1. Ru(CH2CHCHCH)(CO)3 adsorbed on Ru(0001): rev-vdW-DF2 (remark: this method missed its lab check) formation energy relative to Ru(s), CH4(g), H2O(g) and H2(g) 6.33 eV
2. (0001) surface of 4H-SiC with every top-layer Si atom terminated by a single OH, C atom (in C6H18HfN3; bonded to 3 H and N; one of 6 alike) of the adsorbed product of the step O-H* + Hf(NMe2)4 → O-Hf(NMe2)3* + HNMe2, coverage 1.02 per nm²: r2SCAN+rVV10 (remark: an idealized termination; the product may have lower forms) shortest C–H bond length 1.09 angstrom, max. C-H bond distance 1.10 angstrom, C–N bond length 1.46 angstrom, Δz above the uppermost heavy atom of the adsorbate-free surface 2.7 angstrom
3. BuSH adsorbed on fluorinated monoclinic HfO2(-111), with 18.3 F per nm², coverage 0.76 per nm², intact: r2SCAN+rVV10 (remark: the surface is metastable, as it has a lower form; a bond of the surface opens) E_def(surface) 0.51 eV, adsorbate preparation energy 0.06 eV, interaction energy of adsorbate and substrate frozen in their adsorbed geometries -1.61 eV, E_ads,nl (nonlocal dispersion part of the adsorption energy) -0.42 eV
4. Rh/Rh(111), single adatom at an A-type step with alternating Rh and Ti edge atoms: r2SCAN+rVV10 (remark: the slab's magnetism may be an artefact; the added element's arrangement is assumed) energy at the lower step edge relative to the terrace -1.345 eV
5. Mo (Im-3m), interstitial B at the 1/2⟨111⟩ screw dislocation, Burgers vector 1/2⟨111⟩, line along ⟨111⟩, one defect per 8.1 Å of line: RPBE on PBEsol geometries (remark: the same calculation in r2SCAN missed its lab check in other metals) dislocation binding energy E_b (E_b > 0 means attraction) 1.70 eV
6. gas-phase dissociative electron attachment e⁻ + Zn(NEt2) → Zn + NEt2⁻: r2SCAN-D4//ωB97X-D3(BJ) (remark: not checked against measurements) thermochemical reaction threshold ΔE(0 K) -0.09 eV
7. gas-phase reaction PBr3 → PBr2 + Br: PBE0-D3(BJ) bond dissociation enthalpy (BDE) at 298 K 249.3 kJ/mol, entropy of reaction, ΔS_rxn (T = 298 K, P = 1 bar) 139 J/(mol K)
8. beta-Si3N4, O_i-P_Si, in its lowest form at each charge: HSE06 (remark: not checked against measurements) relaxation volume for q = -1, E_F at the VBM 2.1 Å³, relaxation volume in charge state -1 with the Fermi level at the conduction band minimum -0.1 Å³, biaxial strain coefficient of the formation energy ((001) plane, tensile strain positive) in charge state -1, Fermi energy at the valence-band maximum -172 meV/%, strain derivative of the defect formation energy for uniaxial stress along [100] (tensile strain positive), charge state -1, E_F at the VBM, minimum over defect orientations -65 meV/%, strain coefficient of the formation energy (tension positive) for uniaxial loading along [100] with free lateral relaxation, most positive over orientations, charge -1, Fermi level at E_V -28 meV/%
9. cubic BAs (F-43m), point defect Mo_B, charge -1, no free-carrier scattering, 1e20 defects/cm³: r2SCAN + T-matrix and Boltzmann transport (remark: this method missed its lab check on dopants that give free carriers) lattice contribution to the thermal conductivity at 200 K 169 W/m·K, lattice contribution to the thermal conductivity at 400 K 110 W/m·K, lattice contribution to the thermal conductivity at 600 K 88.3 W/m·K
10. amorphous SiO2 with 4.1 OH per nm², 1-hexene adsorbed, 1.45 nm² cell: transition-state theory on optB88-vdW//r2SCAN+rVV10 (remark: not checked against measurements; one patch of a glass that a learned potential made; the slab has a lower form) E_a(molecular desorption, 250 °C) in the Arrhenius rate law 0.86 eV, log10[k_des,mol (s⁻¹)] at 150 °C 7.1, log10[k_des,mol (s⁻¹)] at 250 °C 9.0, log10[k_des,mol (s⁻¹)] at 350 °C 10.4, log10[k_des,mol (s⁻¹)] at 450 °C 11.3
11. the reaction CH2CHCHC* → CHCHCHC* + H* on Al-terminated Al3Ti(110): r2SCAN+rVV10//rev-vdW-DF2 (remark: the same calculation in rev-vdW-DF2 missed its lab check) activation energy (E_a) relative to the adsorbed reactant state 1.44 eV
12. Mo(C6H6)2 adsorbed on TiN(111) terminated by a complete O layer on the sites of the next N layer, coverage 1.08 per nm², intact: r2SCAN+rVV10 (remark: an idealized termination) E_def(surface) 0.09 eV, adsorbate preparation energy 0.01 eV, interaction energy of adsorbate and substrate frozen in their adsorbed geometries -1.49 eV, E_ads,nl (nonlocal dispersion part of the adsorption energy) -0.54 eV
13. zinc-blende InP (F-43m), point defect Zr_In, charge +1: r²SCAN Zr off-site displacement Δr 0.01 angstrom
14. reaction Co(tmeda)Cl2(g) + 3 Si2Cl6(g) → CoSi(s) + tmeda(g) + 5 SiCl4(g), tmeda: tetramethylethylenediamine: ωB97M(2) with measured sublimation enthalpies and rev-vdW-DF2's formation energy of the solid (remark: the same calculation in ωB97M-V missed its lab check) reaction enthalpy ΔH at T = 298 K -1.81 eV
15. amorphous mixed oxide of indium, gallium and zinc in the atomic proportions 3:1:1, O atom (bonded to 3 In at 2.07 to 2.15 Å), defect-free, quenched sample 3: LAK on r2SCAN geometries (remark: such values missed their lab check; a learned potential made the glass) C_Q (e²qQ/h) of ¹⁷O 4.65 MHz
16. clean AlN(10-10) surface, Cl atom (bonded to Al of the surface) of reacted SiCl4 (split into Cl3Si (on Al and N) and Cl (on Al)), coverage 1.08 per nm²: PBEsol ΔSCF on r2SCAN+rVV10 geometries (remark: its lab check passed, but had no case like this; other products may be lower) Cl 2p3/2 core ionization energy (relative to the vacuum level of the surface with no adsorbate, calibrated using one experimental peak) 203.62 eV
17. the reaction Si2H6* → SiH3SiH2* + H* on Si-terminated C54-TiSi2(111) precovered with 10.3 Cl per nm², 1.36 nm² cell: harmonic transition-state theory on rev-vdW-DF2 (remark: this method missed its lab check on clean surfaces' barriers; the layer has a lower arrangement that the search missed; the barrier may be too high, as the path starts above the reactants' lowest state; the surface itself rearranges; counts from the reactant's rearranged layer; the top may be too high, as its layer is in a higher form than the reactant's; may include a further rebuilding of the surface) log10 γ (reaction probability per gas-phase collision with the surface, no blocking by the layer, 300 °C) -14.1
18. Cl-terminated Si(100)-(2×1) (one Cl per dimer atom), surface Si atom (bonded to 3 Si, and to C of the adsorbate; 1.9 Å below the adsorbate-free surface's top heavy atom) beside reacted GaMe3 (split into C2H6ClGa (with Cl from the slab, with no bond to the surface) and CH3 (on Si)), coverage 0.85 per nm²: r2SCAN ΔSCF on r2SCAN+rVV10 geometries (remark: its lab check passed, but had no case like this; other products may be lower) Si 2p3/2 core ionization energy (relative to the vacuum level of the surface with no adsorbate, calibrated using one experimental peak) 105.10 eV, Si 2p3/2 chemical shift referenced to the substrate's own Si 2p3/2 line 0.18 eV, Si 2p3/2 XPS shift due to initial-state effects, measured from the substrate's own peak -0.04 eV, core-hole screening contribution to the Si 2p3/2 BE shift relative to the substrate signal 0.22 eV
19. N-doped tetragonal (P42/nmc) HfO2 with N on 3.12% of anion sites and charge-compensating O vacancies on 1.56% of O sites, clamped to the polar phase's (111) plane at -2% biaxial strain, in its own lowest orientation, Hf32O61N2 cell: r2SCAN+rVV10 (remark: this method missed its lab check; the tetragonal cell is distorted, and is tetragonal only on average) direction-averaged clamped-strain static permittivity 31.8, out-of-plane static permittivity at fixed strain, fourfold axis about 55° from the film normal 33.1, smallest principal component of the clamped static dielectric tensor 20.0, intermediate principal static κ at fixed strain 34.5, largest principal static dielectric constant at fixed strain 40.9
20. product complex of the gas-phase reaction MoO2Br2 + Si(OCH3)(OSiH3)3 → MoO2(OSi(OSiH3)3)Br + CH3Br, singlet; second reactant: a molecular model of a methoxy group; surface modeled: silica: ωB97X-D3(BJ) Mo-Br bond length (bond that breaks during the reaction) 3.37 angstrom, Mayer bond order of the Mo–Br bond broken in the reaction 0.15, C-O bond length (bond that breaks during the reaction) 4.29 angstrom, Mayer bond order of the C–O bond broken in the reaction 0.00, d(Mo–O) for the bond formed by the reaction 1.85 angstrom, Mayer bond order (MBO) of the Mo–O bond created during the reaction 0.86
21. first transition state in the aqueous cleavage of the Si-O bond of Si(OH)3-OZr(OH)3 (a cluster model of a silicate of Zr) by acid hydrolysis with H3O⁺, 3 further explicit waters, etchant at 1 mol/L, associative path; at this point: Si-O forms: B3LYP-D4/C-PCM distance between the central Si and the leaving O 1.696 angstrom, magnitude of the imaginary vibrational frequency 100 1/cm, interatomic distance r(Si-O) for the developing bond 2.149 angstrom, angle of the bond being formed to the leaving-group bond 82 °
22. indium-doped wurtzite AlN (16.7% of cation sites), (0001) film at +2% biaxial strain, one quasi-random Al40In8N48 cell, single domain: PBEsol (remark: not checked against measurements) elastic stiffness C11 310 GPa, elastic stiffness C12 105 GPa, elastic stiffness C13 100 GPa, elastic stiffness C33 288 GPa, elastic stiffness C44 101 GPa
23. tetragonal (P42/nmc) phase of ZrO2 doped with Lu on 18.8% of cation sites, with 4.69% of the O sites vacant for charge compensation, stress-free, one quasi-random Zr26Lu6O61 cell: LDA (remark: not checked against measurements; nearer to cubic than to tetragonal) shortest cell edge in the pseudocubic setting 5.057 angstrom, second-longest pseudocubic lattice parameter 5.067 angstrom, longest pseudocubic lattice constant 5.068 angstrom
24. Co(tmeda)(C2H5)Cl adsorbed on Co(0001), tmeda: tetramethylethylenediamine: rev-vdW-DF2 (remark: some starts fell apart, so it may be short-lived) shortest Co(adsorbate)–Co(surface) bond length 2.28 angstrom, nearest-neighbour C_ads–Co_surf distance 2.14 angstrom, nearest-neighbour H_ads–Co_surf distance 1.76 angstrom, nearest-neighbour Cl_ads–Co_surf distance 2.35 angstrom, intra-adsorbate Co–C bond length 2.00 angstrom, intra-adsorbate C–H bond length 1.17 angstrom